With DFT-LDA, we obtain for Fe3TiSi2 [P-3m1] (remark: doubtful: it includes the strain energy of another functional's geometry) a mixing energy relative to FeSi and FeTi in the Pm-3m structure of -179.0 meV per atom.